DFT results

compound & space group & theory & result \\
\hline
AgPb2Cl6 & P42/mnm & r²SCAN+rVV10 & plasma frequency 1.49 eV; rms Fermi velocity 1.93 ×10⁵ m/s; resistivity times mean free path 48.6 ×10⁻¹⁶ Ω m²; lowest plasma frequency 0.49 eV; highest plasma frequency 1.80 eV; resistivity times mean free path along best axis 34.0 ×10⁻¹⁶ Ω m² \\
monoclinic CaNTe & P21/c & r²SCAN+rVV10 shifted to the HSE06 gap & theoretical onset above band gap 0.19 eV; onset of direct absorption at 10 per μm 3.16 eV; direct absorption at 589 nm 0.00 per μm; efficiency of an ideal solar cell 0.5 μm thick by direct absorption 10.0 % \\
orthorhombic Ba2Au2Bi & Immm & r²SCAN+rVV10 & formation energy -0.86 eV/atom \\
tetragonal Sm5Ga3 & I4/mcm & r2SCAN & states at the Fermi level 0.84 per eV per atom \\
orthorhombic Sr8Au3In4N5 & Immm & r2SCAN & absorption of a small sphere in water (400 to 700 nm) 17 μm²/μm³; absorption of a small sphere in water (700 to 1350 nm) 4.0 μm²/μm³ \\
FeNi8Si2 & Immm & r2SCAN & magnetic moment 0.00 μB/atom \\
In4SbAs3 & P-43m & r²SCAN+rVV10 & wavelength (dip in reflectance) 430 nm; reflectance (dip in reflectance) 36 % \\
Na2Li2MoO4 & P-1 & r²SCAN+U & electron density of states mass 8.6 m_e; effective density of conduction states at 300 K 6.3e+20 per cm³; distance to the next conduction band of its spin 0.70 eV; hole mass 7.3 m_e; hole density of states mass 13 m_e; effective density of valence states at 300 K 1.2e+21 per cm³ \\
hexagonal TlBi2 & P6/mmm & r²SCAN+rVV10 & wavelength (dip in reflectance) 470 nm; reflectance (dip in reflectance) 60 % \\
hexagonal Ti7Co3 & P63mc & r2SCAN & permittivity at 633 nm (ε1) -0.72; permittivity at 633 nm (ε2) 28 \\
orthorhombic Sn4SF6 & Cmc21 & r²SCAN+rVV10 & electron mass within layers 1.9 m_e; electron density of states mass 3.0 m_e; effective density of conduction states at 300 K 1.3e+20 per cm³; distance to the next conduction band 0.00 eV; hole mass 1.5 m_e; hole mass within layers 1.7 m_e \\
orthorhombic BaNiZn & Pnma & r2SCAN & permittivity at 633 nm (ε1) -4.0; permittivity at 633 nm (ε2) 13 \\
cubic Rb3HTe & Pm-3m & r²SCAN+rVV10 & electrons per atom (filled shells, Te 5p) 5.3; band centre from the valence band top (filled shells, Te 5p) -0.43 eV \\
orthorhombic Hf2ZnB2 & Cmmm & r2SCAN & mean Bader basin volume (Hf) 13.2 Å³; mean Bader basin volume (Zn) 17.5 Å³; mean Bader basin volume (B) 10.6 Å³ \\
monoclinic Rb2KSn2Cl7 & C2/m & r²SCAN+rVV10 shifted to the HSE06 gap & refractive index at long wavelengths 1.83; electronic permittivity 3.35; refractive index at 589 nm 1.91; birefringence at long wavelengths 0.075; birefringence at 589 nm 0.095; Abbe number 13 \\
SrPtAuIn2 & P4/nmm & r2SCAN & interband ε2 (0.5 eV) 75; interband ε2 (0.75 eV) 48; interband ε2 (1 eV) 35; interband ε2 (1.25 eV) 27; interband ε2 (1.5 eV) 27; interband ε2 (2 eV) 15 \\